Computed values

| crystal | symmetry | case | theory | remark | result |
|---|---|---|---|---|---|
| Sn2Pd6Sc | P-62m, No. 189 | - | r²SCAN+SOC | doubtful: it includes the strain energy of another functional's geometry | E_f -0.61 eV atom⁻¹ |
| VB2F8 | C2/m | neutral F vacancy (site 1 of 3), 33-atom cell | r²SCAN+D3(BJ) | - | total spin moment per cell 10 μ_B; largest single-site spin moment (m_max) 2.582 μ_B |
| SrBiO2Br | P21/m | (110) surface, 10.8 Å film | HSEsol | - | ionisation energy 6.70 eV |
| ordered Hf0.5ZrTi0.5SO3 | C2, No. 5 | - | SevenNet-l3i5 (machine-learned potential) | - | cell volume per atom 17.2 A^3/atom |
| Zn3Zr | P63/mmc, No. 194 | neutral Zn-site vacancy, Zn-rich case, periodic cell with 24 atoms | HSE06 | doubtful: it includes the strain energy of another functional's geometry | defect formation enthalpy ΔH_f 1.63 eV |
| ordered HfSnS2.5Te1.5 | Cm, No. 8 | neutral Sn interstitial, 36-atom host supercell | HSE06 | - | electronic density of states near the Fermi level (within about 0.4 eV) 0.174 states/eV per atom |
| SrCuCo2F8 | Cmmm | (100) surface, 10.2 Å film | r2SCAN | - | largest single-site spin moment (m_max) 2.732 μ_B |
| ordered Cd0.6Zn0.4Se0.4Te0.6(010) surface | Imm2, No. 44 | thickness t = 8.7 Å | r2SCAN | - | E_vac − E_CBM 3.82 eV |
| Ta2VFe3 | P63/mmc | neutral Fe vacancy, 36-atom cell | vdW-DF2 | - | electronic density of states near the Fermi level (within about 0.4 eV) 1.381 states/eV per atom; spin polarization near the Fermi level -6.76 %; total spin moment per cell 14.17 μ_B; largest single-site spin moment (m_max) 1.300 μ_B |
| AlAg(001) surface | P21/m, No. 11 | thickness t = 6.6 Å | PBEsol | doubtful | electronic density of states near the Fermi level (within about 0.2 eV) 0.260 states/eV per atom |
| YAu2 | I4/mmm | (001) surface, 8.9 Å film | vdW-DF3-opt2 | - | WF 4.96 eV |
| VNb7 | I4/mmm, No. 139 | neutral Nb-site vacancy (next to 12 Nb and 2 V), V-rich case, periodic cell with 32 atoms | r²SCAN+rVV10 | - | defect formation enthalpy ΔH_f 3.10 eV |
| La5CS4 | I4/m | (110) surface, 12.9 Å film | HSE06 | doubtful: it includes the strain energy of another functional's geometry | surface energy σ 0.77 J/m² |
| ordered HfTa0.5Nb0.5O4 | Cmm2, No. 35 | - | r2SCAN | - | electronic density of states near the Fermi level (within about 0.4 eV) 0.556 states/eV per atom |
| Ga2BN3(100) surface | Imm2, No. 44 | thickness t = 7.4 Å | HLE17 | - | calculated bandgap energy 2.18 eV |
| WHfTeS3 | Cm | - | rVV10 | - | cell volume per atom 22.9 A^3/atom |